DFT results

r²SCAN+rVV10 run on BaO6Cl2 (space group Fdd2, no. 43) (remark: doubtful: it includes the strain energy of another functional's geometry) finished: formation energy = -0.93 eV per atom [lab value: BaO6Cl2 (phase not stated): formation enthalpy -762.7 kJ/mol (298 K)]
r²SCAN+D4 run on AlPS4 (aluminum thiophosphate) (space group C2/m, no. 12), isolated sheet, 3 ML finished: mean electron effective mass = 0.46 electron masses